Pd3TiZr2 (Imma, no. 74) was studied in r2SCAN, where its net magnetic moment equals 0.0 μB/atom. Within r2SCAN, AgAuHf (P4/mmm, no. 123) is found to have a net magnetic moment of 0.0 μB/atom. Within r2SCAN+rVV10, Ag2Cl8KNp (P-1, no. 2) is found to have a net magnetic moment of 0.2 μB/atom. Rb2PaS3 (C2/m) was studied in r2SCAN+rVV10, where its net magnetic moment equals 0.0 μB/atom.